Computed values

Within AM05, the (0 1 0) ordered HfTa0.5Nb0.5C2 surface [C2/m] (8.1 Å film) is found to have a vacuum work function of 3.40 eV.

The (001) surface of ScZr2C3 [I4/mmm] (6.9 Å film) was studied in LDA, where its vacuum work function equals 4.69 eV.

the (1 0 0) LaCuCoGe2 surface [I-4m2] (8.3 Å film) was studied in PBEsol, where its vacuum work function equals 3.71 eV.

Within PBEsol, the (11-20) TaVC surface [P3m1] (7.6 Å film) is found to have a vacuum work function of 3.64 eV.